DFT results

Task: estimate the DFT (PBEsol) result for YZn2In in Cmcm.
Answer: ΔH_f -0.41 eV/atom

Q: What does WC give for As2GePb in I-42d?
A: The ΔH_f is 0.10 eV/atom.

Q: What does PET-OMat-S (machine-learned potential) give for Hg2SeTe2Zn in P3m1?
A: The ΔH_f is -0.25 eV/atom.

Q: What does HSE06 hybrid DFT give for Pt5S in C2/m?
A: The ΔH_f is 0.04 eV/atom.

Task: estimate the r2SCAN meta-GGA result for Al4CdP4S in R3m.
Answer: ΔH_f -0.76 eV/atom

Q: What does DFT-LDA give for CsHfI3 in P63/mmc?
A: The ΔH_f is -1.41 eV/atom.

Q: What does r²SCAN-L give for Ni3Rh5 in I-4m2 (remark: doubtful: it includes the strain energy of another functional's geometry)?
A: The ΔH_f is 0.06 eV/atom.

Q: What does PET-OMAD-S (machine-learned potential) give for Cd6S5Se in R3m?
A: The ΔH_f is -0.62 eV/atom.

Task: estimate the DFT (PBEsol) result for TaWO5 in C2/c.
Answer: ΔH_f -2.43 eV/atom

Task: estimate the PBEsol+D3(BJ) result for AgBSe2 in I-42d.
Answer: ΔH_f -0.03 eV/atom

Q: What does RPA@r²SCAN give for MoRhNiAg in P4mm (remark: doubtful: it includes the strain energy of another functional's geometry)?
A: The ΔH_f is 0.24 eV/atom.

Q: What does r²SCAN+rVV10 give for Ni2S3Se5W2 in P3m1?
A: The ΔH_f is -0.40 eV/atom.

Q: What does DFT-LDA give for CoCu2O3 in Pmmn (remark: doubtful: it includes the strain energy of another functional's geometry)?
A: The ΔH_f is -0.72 eV/atom.

Q: What does SevenNet-0 (machine-learned potential) give for Hf6SiW in Pm-3?
A: The ΔH_f is -0.19 eV/atom.

Q: What does r²SCAN-L give for Co2Al2Ge in P-3m1?
A: The ΔH_f is -0.36 eV/atom.

Task: estimate the r2SCAN meta-GGA result for Ag5Cu3 in Amm2.
Answer: ΔH_f 0.07 eV/atom

Task: estimate the mBEEF result for D022 tantalum trialuminide.
Answer: ΔH_f -0.34 eV/atom
In the lab, it shows a formation enthalpy of -95.3 kJ/mol (298 K, Knudsen effusion mass spectrometry).

Q: What does DFT (PBEsol) give for double perovskite La2LiO6Ta?
A: The ΔH_f is -3.19 eV/atom.

Q: What does MACE-MPA-0 (machine-learned potential) give for C2GaGeHf4 in P-6m2?
A: The ΔH_f is -0.82 eV/atom.

Q: What does MACE-MPA-0 (machine-learned potential) give for Ge2Pu in P6/mmm (remark: not the ground state)?
A: The ΔH_f is -0.41 eV/atom.

Q: What does DFT (PBEsol) give for Ru4NiAl5 in C2/m?
A: The ΔH_f is -0.68 eV/atom.

Q: What does r²SCAN+rVV10 give for Ta3VIr2 in Fmm2?
A: The ΔH_f is -0.36 eV/atom.

Q: What does DFT-LDA give for Cs2AlGaS4 in C2?
A: The ΔH_f is -1.27 eV/atom.

Q: What does r2SCAN meta-GGA give for F6NiPt in R-3?
A: The ΔH_f is -1.83 eV/atom.

Task: estimate the OFR2 result for Ni5TlP in P4/mmm.
Answer: ΔH_f -0.18 eV/atom

Q: What does MACE-MPA-0 (machine-learned potential) give for WC-type molybdenum monocarbide?
A: The ΔH_f is -0.08 eV/atom.
When it is measured, the formation enthalpy is -8.4 kJ/mol (simple hexagonal, 298 K).

Q: What does SevenNet-l3i5+D3(BJ) (machine-learned potential) give for CGa4Cl6O in R3m?
A: The ΔH_f is -0.79 eV/atom.

Q: What does DFT (PBEsol) give for Y3GeN in Pm-3m?
A: The ΔH_f is -1.12 eV/atom.

Q: What does SevenNet-0 (machine-learned potential) give for As2Ba2Sr in P-3m1?
A: The ΔH_f is -1.07 eV/atom.

Task: estimate the RPA@r²SCAN result for CrMo2SiN2 in P4mm.
Answer: ΔH_f -0.15 eV/atom

Q: What does DFT (PBEsol) give for Cu2MnSiSe4 in I-42m?
A: The ΔH_f is -0.29 eV/atom.

Task: estimate the r²SCAN+rVV10 result for Se6Ti2V in C2/m (remark: doubtful: it includes the strain energy of another functional's geometry).
Answer: ΔH_f -1.13 eV/atom